Calculated properties

Formula  Symmetry  System  measured  Theory  Result
GdAu2Mg  Fm-3m  on the lattice of GdAu2Li  -  DFT-PBEsol  elastic Debye temperature θD 157.7 K
orthorhombic CaZrO3  Pnma, No. 62  pressure: 8 GPa  CaZrO3 (perovskite type, Pnma) at ambient pressure: density = 4.621 g/cm³ (X-ray cell volume); CaZrO3 (perovskite, Pnma): a = 4.02 Å (pseudocubic cell, on the paper's own axes)  hybrid DFT (HSE06)  cell length a 5.692 angstrom; lattice parameter b 7.887 angstrom; unit-cell parameter c 5.493 angstrom; density 4.830 g/cm3; mean NN distance 2.114 angstrom; minimum first-shell distance around O 2.069 angstrom
RhCo2Ni8  C2/m, No. 12  -2.4% equibiaxial strain in (010)  -  DFT (r2SCAN)  theoretical energy gap 0.0 eV
La8P3NS3  R-3m, No. 166  -2% equibiaxial strain in (10-10)  -  PET-OMat-S (machine-learned potential)  strain energy 9.258 meV atom⁻¹; average in-plane normal stress (+ tensile, − compressive) -2.591 GPa